Calculated properties

| formula | symmetry | case | method | remark | true stress at the first instability (by a soft phonon) [GPa] | engineering mean linear strain at the first instability [%] |
|---|---|---|---|---|---|---|
| ZrN | Fm-3m | in hydrostatic tension | r²SCAN | not checked against measurements; approximate; only a few wavevectors were tested | 33.7 | 6.8 |